Q: What does RPBE ΔSCF on r²SCAN+rVV10 geometries give for a surface Co atom (bonded to 9 Co, and to Cl of the adsorbate; 0.1 Å above the adsorbate-free surface's top heavy atom; one of 5 alike) beside the adsorbed product of the step AlCl3 → AlCl2* + Cl* on Co(0001) (clean surface) (coverage = 1.19/nm2) (remark: its lab check passed, but had no case like this; its calibration, in a metal, may not carry over; the product may have lower forms; about the mean of a spin-split line)?
A: The BE(Co 2p3/2) relative to the Fermi edge with single-line experimental calibration is 778.07 eV.